{"compound": "Ag3InGeO5", "space_group": "#2", "method": "r²SCAN+rVV10", "ρ [g/cm^3]": 7.07, "decomposition energy (negative if stable) [meV per atom]": 20, "cohesive energy Ec [eV per atom]": 4.15}
{"compound": "Mg2CrBi", "space_group": "P4mm", "method": "r²SCAN+rVV10", "ρ [g/cm^3]": 5.96, "decomposition energy (negative if stable) [meV per atom]": 64, "cohesive energy Ec [eV per atom]": 2.61, "total density of states (TDOS) at EF [per eV per atom]": 0.23}
{"compound": "Cu3MgSi4O12", "space_group": "#2", "method": "r²SCAN+U", "ρ [g/cm^3]": 4.01, "decomposition energy (negative if stable) [meV per atom]": 29}
{"compound": "NiTiMoO6", "space_group": "#163", "method": "r²SCAN+U", "ρ [g/cm^3]": 5.38, "decomposition energy (negative if stable) [meV per atom]": 90}
{"compound": "Fe2Rh3BeAl4", "space_group": "P4/mmm", "method": "r²SCAN", "ρ [g/cm^3]": 7.23, "decomposition energy (negative if stable) [meV per atom]": 65, "cohesive energy Ec [eV per atom]": 5.11, "total density of states (TDOS) at EF [per eV per atom]": 0.32}
{"compound": "Li2AgSiO4", "space_group": "#84", "method": "r²SCAN", "ρ [g/cm^3]": 4.06, "decomposition energy (negative if stable) [meV per atom]": 66, "cohesive energy Ec [eV per atom]": 4.78}
{"compound": "MoO2(SeO3)", "space_group": "#14", "method": "r²SCAN+rVV10", "ρ [g/cm^3]": 4.00, "cohesive energy Ec [eV per atom]": 4.77}
{"compound": "GaMoTe2", "space_group": "#2", "method": "r²SCAN+rVV10", "ρ [g/cm^3]": 5.74, "decomposition energy (negative if stable) [meV per atom]": 52, "cohesive energy Ec [eV per atom]": 3.80, "total density of states (TDOS) at EF [per eV per atom]": 0.24}
{"compound": "Ni11Ir", "space_group": "P4/mmm", "method": "r²SCAN", "ρ [g/cm^3]": 10.59, "decomposition energy (negative if stable) [meV per atom]": 36, "cohesive energy Ec [eV per atom]": 4.83, "total density of states (TDOS) at EF [per eV per atom]": 1.21}
{"compound": "SrInRhO4", "space_group": "P21/c", "method": "r²SCAN", "ρ [g/cm^3]": 7.06, "decomposition energy (negative if stable) [meV per atom]": 22}
{"compound": "Cu2Mn3Te4", "space_group": "#60", "method": "r²SCAN", "ρ [g/cm^3]": 5.93, "cohesive energy Ec [eV per atom]": 3.31}
{"compound": "In4GeSb2Te", "space_group": "#121", "method": "r²SCAN+rVV10", "ρ [g/cm^3]": 5.59, "decomposition energy (negative if stable) [meV per atom]": 6, "cohesive energy Ec [eV per atom]": 3.03}
{"compound": "YScTe3", "space_group": "C2/c", "method": "r²SCAN+rVV10", "ρ [g/cm^3]": 5.34, "decomposition energy (negative if stable) [meV per atom]": 6, "cohesive energy Ec [eV per atom]": 4.77}
{"compound": "CuAu2GeP2", "space_group": "#7", "method": "r²SCAN+rVV10", "ρ [g/cm^3]": 9.00, "decomposition energy (negative if stable) [meV per atom]": 75, "cohesive energy Ec [eV per atom]": 3.88, "total density of states (TDOS) at EF [per eV per atom]": 0.11}
{"compound": "Ag3ZrNbS5", "space_group": "P1", "method": "r²SCAN+rVV10", "ρ [g/cm^3]": 5.56, "decomposition energy (negative if stable) [meV per atom]": 27, "cohesive energy Ec [eV per atom]": 4.69, "total density of states (TDOS) at EF [per eV per atom]": 0.10}
{"compound": "Mg3Fe13V8O32", "space_group": "#12", "method": "r²SCAN", "ρ [g/cm^3]": 4.89, "decomposition energy (negative if stable) [meV per atom]": -12, "cohesive energy Ec [eV per atom]": 5.63}
{"compound": "Sc3S4", "space_group": "#227", "method": "r²SCAN", "ρ [g/cm^3]": 2.84, "cohesive energy Ec [eV per atom]": 5.49, "total density of states (TDOS) at EF [per eV per atom]": 0.618}
{"compound": "Ru5B2", "space_group": "#8", "method": "r²SCAN", "ρ [g/cm^3]": 10.80, "decomposition energy (negative if stable) [meV per atom]": 59, "cohesive energy Ec [eV per atom]": 6.41, "total density of states (TDOS) at EF [per eV per atom]": 0.47}
{"compound": "Ca2Bi2(PO4)3Cl", "space_group": "#1", "method": "r²SCAN+rVV10", "ρ [g/cm^3]": 4.72, "decomposition energy (negative if stable) [meV per atom]": 49, "cohesive energy Ec [eV per atom]": 5.29}
{"compound": "BaMnSbSe4", "space_group": "#12", "method": "r²SCAN", "ρ [g/cm^3]": 4.67, "cohesive energy Ec [eV per atom]": 3.61}
{"compound": "alpha-chromia", "method": "r²SCAN", "ρ [g/cm^3]": 5.24, "decomposition energy (negative if stable) [meV per atom]": -154, "cohesive energy Ec [eV per atom]": 5.53, "measured": "density = 5.21 g/cm³ (specific gravity), cohesive energy = 2680.4 kJ/mol (298 K)"}
{"compound": "TiWN3", "space_group": "C2/m", "system": "no spin", "method": "r²SCAN", "ρ [g/cm^3]": 8.89, "cohesive energy Ec [eV per atom]": 6.44}
{"compound": "Ho4TcGe", "space_group": "#11", "system": "nonmagnetic calculation", "method": "r²SCAN", "ρ [g/cm^3]": 9.43, "total density of states (TDOS) at EF [per eV per atom]": 0.636}
{"compound": "Mo3CoP4", "space_group": "#31", "method": "r²SCAN+rVV10", "ρ [g/cm^3]": 7.17, "decomposition energy (negative if stable) [meV per atom]": 14, "cohesive energy Ec [eV per atom]": 5.32, "total density of states (TDOS) at EF [per eV per atom]": 0.39}